Simulation summary

HSE06 gives Tl3SbTeSe2 [#19] a theoretical smallest direct band-gap energy E_g,dir of 1.50 eV.
r2SCAN+rVV10 predicts that the barium copper tungsten oxide Ba2CuWO6 [#139] has a highest magnetic moment on any atom of 0.68 μ_B, a magnetization of 0.00 T and an E(lowest non-FM order) − E(FM) of -33 meV per magnetic atom.
the RPA on formation and cohesion (on PBEsol's orbitals) predicts that the sodium aluminum selenide NaAlSe2 [#122] has a compound formation energy from RPA total energies of -1.25 eV/atom and a RPA atomization energy per atom of 3.45 eV/atom.
r²SCAN gives Gd2HfOs6 intermetallic [#166] a ΔH_f of -0.29 eV/atom.
PBE gives the vanadium molybdenum carbide V3MoC4 [#221] a ΔH_f of -0.28 eV/atom.
r²SCAN gives the hafnium zinc carbide Hf2ZnC [#63] a ΔH_f of -0.69 eV/atom.
r²SCAN predicts that LiTi2Mn2Al intermetallic [#12] has a magnetic moment of 0.58 μB/atom.
PBE gives the yttrium cobalt silicide YCo2Si2 [#139] a ΔH_f of -0.83 eV/atom.
r²SCAN gives the (131) surface of ScMgTl [Cmmm] a surface energy γ of 0.90 J/m².
r2SCAN+U gives FeCrVO7 [P1] a cell volume per atom of 13.5 Å^3/atom.
r²SCAN gives the zirconium titanium tantalum boride ZrTi2TaB6 [#38] a theoretical band gap of 0.00 eV.
PBE gives H3B7O9 [#5] a theoretical band gap of 5.75 eV.
r2SCAN+D4 predicts that S2O3Cl4 [#2] has a cell volume per atom of 22.4 Å^3/atom.
PBE predicts that the cobalt tantalum telluride CoTaTe2 [#14] has a ΔH_f of -0.32 eV/atom.
an optimally tuned hybrid (PBE-based) gives the lutetium bismuth selenide LuBiSe3 [#11] a SR exact-exchange weight from optimal tuning of 31.9 % and a second central moment of the Wannier function used in the tuning procedure of 2.58 Å².
a fit to the RPA's screening (on r2SCAN's bands) gives the rubidium mercury selenide Rb2Hg3Se4 [#72] a screening parameter μ of 1.18 Å⁻¹.
r²SCAN gives YCu2BS4 [#121] a ΔH_f of -0.97 eV/atom.
PBEsol+DMFT at 600 K gives the potassium nickel oxide K3NiO3 [#12] (double counting: following, kelvin: 600) a magnetic-ion share of the DOS at whichever edge of that gap has the smaller share of 56 %.
HSE06 predicts that Cd2SeS [I-42d] has a magnetic moment of 0.00 μB/atom.
r2SCAN+D4 predicts that SBr2 [I-4] has a magnetic moment of 0.00 μB/atom.
r2SCAN+U predicts that Ra2GdWO6 [Fm-3m] has a ρ of 9.39 g/cm3 and a decomposition energy (negative if stable) of -29 meV/atom.
HSE06 predicts that the silver iron selenide AgFe3Se5 [#1] has a theoretical smallest direct band-gap energy E_g,dir of 1.59 eV.
r²SCAN gives the gadolinium rhodium carbide GdRh3C [#221] a ΔH_f of -0.50 eV/atom.
r2SCAN+U predicts that the lithium iron oxide Li4Fe3O7 [#5] has a highest magnetic moment on any atom of 3.69 μ_B, a magnetization of 0.00 T and an E(lowest non-FM order) − E(FM) of -221 meV per magnetic atom.
r²SCAN predicts that the strontium copper iron oxide Sr3CuFe2O8 [#123] has a ρ of 5.47 g/cm3, a decomposition energy (negative if stable) of 77 meV/atom, a cohesive energy of 5.07 eV/atom and a total density of states (TDOS) at E_F of 0.17 per eV per atom.
a learned potential, which relaxed it where DFT didn't gives TmMg3In4 intermetallic [#65] a MLFF-relaxed volume of 22.98 Å^3/atom, a formation energy after relaxation with a machine-learned potential only of -0.217 eV/atom and a MLIP E_hull (MLIP-relaxed structure) of 68 meV/atom.
HSE06 gives Fe2O3 [C2/m] an E_g^HSE06 of 3.16 eV. Experimentally, Fe2O3 (α) has a band gap of 2.2 eV (300 K, indirect).
r2SCAN+rVV10 gives EuInBS4 [#112] (remark: the magnetic order is undecided) a highest magnetic moment on any atom of 6.82 μ_B, a magnetization of 0.00 T and an E(lowest non-FM order) − E(FM) of 0.0 meV per magnetic atom.
r²SCAN predicts that the potassium copper oxide K8Cu3O8 [#2] has a highest magnetic moment on any atom of 0.52 μ_B, a magnetization of 0.00 T and an E(lowest non-FM order) − E(FM) of -4 meV per magnetic atom.
r²SCAN predicts that MnCN2 [I-42d] has a ρ of 2.86 g/cm3, a decomposition energy (negative if stable) of 48 meV/atom and a cohesive energy of 5.37 eV/atom.
r²SCAN predicts that CsFe(SO4)2 [#147] has a ρ of 3.43 g/cm3, a decomposition energy (negative if stable) of -42 meV/atom and a cohesive energy of 4.54 eV/atom.
r²SCAN predicts that SrCaRhH5 [Imm2] has a cell volume per atom of 12.7 Å^3/atom.